Computed values

the mean of r²SCAN and BEEF-vdW predicts that O adsorbed on a Co/Ni/Co(0001) sandwich structure strained by +3% has an oxygen adsorption energy (θ = 1/4 ML) of -2.86 eV, a change in surface work function upon adsorption of 1/4 ML of 0.48 eV and an energy of surface–subsurface layer interchange in the presence of chemisorbed O of 0.10 eV/atom.
the mean of r²SCAN and BEEF-vdW predicts that O* on Zn_ML/Cu/Zn(0001) (remark: the structure didn't stay intact) has an oxygen adsorption energy (θ = 1/4 ML) of -1.88 eV, an O adsorption energy (θ = 1/4 → 1/2 ML) of -1.11 eV and an energy of surface–subsurface layer interchange in the presence of chemisorbed O of 0.52 eV/atom.
DFT-r2SCAN gives the P_Si defect coordinated to 4 Co and 2 Si at site 3 in plane 1 of Si/a-Co0.50Si0.50 junction sample 1 an added volume ΔV from the dopant of -0.881 Å^3, a residual energy after dopant removal of 0.00040 eV and a magnitude of the volume change remaining once the dopant is removed of 0.025 Å^3.
r²SCAN (CP2K, on a learned potential's structure, mesh ang: 28, transmission mesh ang: 130) gives a Σ9(114) copper grain boundary with sulfur in interstice 1 and oxygen substituted at the spacious site an area-specific resistance of 0.985 fΩ m².
DFT-r2SCAN gives B for Ge in plane 2 (site 6, with 3 Ge and 1 Si as neighbours) at a contact of amorphous Ti0.50(Si,Ge)0.50 on Si0.5Ge0.5, wide sample 6 an added volume ΔV from the dopant of -20.2 Å^3, a residual energy after dopant removal of 0.00047 eV and a magnitude of the volume change remaining once the dopant is removed of 1.2 Å^3.
r²SCAN (CP2K, on a learned potential's structure, f shell: True, mesh ang: 36, transmission mesh ang: 200) predicts that a Σ5(310) grain boundary in Cu with a vacancy at the tight site has an area-specific resistance of 0.163 fΩ m².
r²SCAN (our DFT code) gives O2 on clean Ir(111) a ΔE‡(O2 dissociation) of 0.00 eV, an energy change on dissociative chemisorption of O2 of -3.59 eV and a surface work function φ prior to O2 adsorption of 5.48 eV.
CCSD(T) (PySCF, basis: def2-TZVPD) predicts that the loss of CH2CHF from F3Si–CH2CHF2 has an activation energy barrier of 1.410 eV.
DFT-HSE06 predicts that P migration along Si³⁺–O–Si⁴⁺ in model C of the Si(110)/SiO2 interface (across site 5, Si–O–Si bond angle 132°) has an E_f (relative to the atom in c-Si) of 2.40 eV, a net energy change on hopping of 0.220 eV and an E_m of 1.73 eV.
HSE06 + spin-orbit coupling predicts that B for Si in plane 3 (site 3, with 4 Si as neighbours) at a contact of amorphous Ti0.50Si0.50 on Si, sample 6 has a ΔE_seg (bulk reference) of -0.76 eV and an electron Schottky barrier shift Δφ_Bn of 0.510 eV.
r²SCAN (VASP, unrelaxed) predicts that the P_Si defect coordinated to 1 Ti and 4 Si at site 2 in plane 2 of Si/a-Ti0.50Si0.50 junction sample 26 has a ΔE_seg (bulk reference) of -0.24 eV and an electron Schottky barrier shift Δφ_Bn of -0.137 eV.
r²SCAN (VASP, on a learned potential's structure, mesh: 3) predicts that Si migration along Al–Si³⁺–O (Al substituting for Si⁰) at the Si(110)/SiO2 interface (model E, entry 54, Si–Si distance 2.30 Å, Si–O–Si angle 146°) has an E_m of 3.57 eV.
r²SCAN (VASP, on a learned potential's structure, grain ang: 14, mesh ang: 32, relaxed ang: 10) gives a Σ5(210) grain boundary in Ir with S for its roomy atom an average segregation energy per defect of -2.43 eV.
DFT-r2SCAN gives the Al-doped a-Ti0.33Si0.67/Si contact (sample 4, dopant on Si site 2 in plane 2, with 4 Si neighbors) an added volume ΔV from the dopant of 1.39 Å^3, a residual energy after dopant removal of 0.0026 eV and a magnitude of the volume change remaining once the dopant is removed of 0.083 Å^3.
the mean of r²SCAN and BEEF-vdW gives an O-covered Al monolayer on Al/Ag(111) under a strain of -2.8% an oxygen adsorption energy (θ = 1/4 ML) of -4.66 eV and an energy of surface–subsurface layer interchange in the presence of chemisorbed O of 0.00 eV/atom.
DFT-r2SCAN predicts that the Σ17(410) Cu GB with C_i at site 1, C_Cu at the loose site and O_Cu at the tight site has an excess volume of 1.30 Å and an area-specific resistance of 1.271 fΩ m².
RPA (GPAW, free layers: 2, layers: 4) gives O adsorbed on a Pt/Ir/Pt(111) sandwich structure strained by +2.5% an oxygen adsorption energy (θ = 1/4 ML) of -1.08 eV and an O adsorption energy (θ = 1/4 → 1/2 ML) of -0.82 eV.
r²SCAN (VASP, unrelaxed, k points: 2, spin orbit: False) gives In for Si in plane 2 (site 2, with 4 Si as neighbours) at a contact of amorphous Ti0.33Si0.67 on Si, sample 4 a ΔE_seg (bulk reference) of -0.44 eV and an electron Schottky barrier shift Δφ_Bn of 0.513 eV.
CCSD(T) (Psi4, basis: jun-cc-pV(T+d)Z, threshold: 0.0005) predicts that the reaction of F3Si–OSiF3 with HF and H2O has an activation energy barrier of 0.154 eV.
the mean of r²SCAN and BEEF-vdW gives O/Co(1 ML)/Cu(111) (ε = +7.5%) an oxygen adsorption energy (θ = 1/4 ML) of -3.56 eV, a wavenumber of the perpendicular mode of adsorbed O at 1/4 ML of 378 cm^-1 and an energy of surface–subsurface layer interchange in the presence of chemisorbed O of 0.57 eV/atom.
r²SCAN (VASP, on a learned potential's structure, coarse mesh) gives Cu Σ5(310) GB + 3 O_i (sites 1, 2, 3) an average segregation energy per defect of -1.20 eV.
HSE06 (VASP, on a learned potential's structure, mesh: 2) gives the Se jump along Si(0)-Si(II)-O in model B of the Si(001)–SiO2 interface strained by -1.5% (entry no. 21, Si-Si distance 2.35 Å, Si-O-Si angle 142°) a net energy change on hopping of 2.73 eV.
DFT-HSE06 predicts that the H jump along Si⁰–Si³⁺–O at Si(110)/SiO2 (model H, entry 52, d_Si–Si = 2.31 Å, θ_Si–O–Si = 146°) has an E_f (relative to the atom in c-Si) of -0.24 eV, a net energy change on hopping of 0.510 eV and an E_m of 1.15 eV.
r²SCAN (CP2K, on a learned potential's structure, mesh ang: 28, transmission mesh ang: 130) gives a (11-23) grain boundary in Ru with its tight atom taken out an area-specific resistance of 0.752 fΩ m².
r²SCAN (VASP, on a learned potential's structure, cutoff ev: 450, mesh ang: 32) gives a Σ5(310) GB in Ir with interstitial P at site 1 an average segregation energy per defect of -2.68 eV.
ωB97M-V (PySCF) predicts that the pathway for B(OCH3) insertion into the H3Si-SnH3 bond has an activation barrier for insertion of 65.14 kJ/mol.
the mean of r²SCAN and BEEF-vdW gives O adsorbed on a Cr/V/Cr(110) sandwich structure strained by +3% an E_ads(O) from 1/2 to 1 ML of -2.92 eV and an energy of surface–subsurface layer interchange in the presence of chemisorbed O of -0.27 eV/atom.
kinetic Monte Carlo on r²SCAN (VASP) predicts that oxygen on a monolayer of Rh on Ir(111), after 255 L of O2 at 200 K has an oxygen coverage of 0.49 ML.
HSE06 + spin-orbit coupling predicts that Si0.5Ge0.5 contacted by amorphous Ti0.50(Si,Ge)0.50 (wide sample 7) with the Si atom at site 1 of plane 2 (first neighbours: 2 Ge, 2 Si) replaced by Ga has a ΔE_seg (bulk reference) of -0.81 eV and an electron Schottky barrier shift Δφ_Bn of 0.129 eV.
DFT-r2SCAN predicts that the Σ7(123) molybdenum bicrystal interface with oxygen incorporated interstitially at site 1 has an excess volume of 0.495 Å and an area-specific resistance of 1.109 fΩ m².
DFT-r2SCAN predicts that the As_Si defect coordinated to 2 Pt and 2 Si at site 1 in plane 1 of Si/a-Pt0.50Si0.50 junction sample 2 has an added volume ΔV from the dopant of 5.24 Å^3, a residual energy after dopant removal of 0.0019 eV and a magnitude of the volume change remaining once the dopant is removed of 0.24 Å^3.
HSE06 (VASP, on relaxed structures, arrangements: 8, force limit: 0.015) predicts that As hopping along O-Si⁴⁺-O at a Si(111)/SiO2 interface, model A (around 14: Si-O-Si 139° and 118°) has an E_f (relative to the atom in c-Si) of 6.06 eV.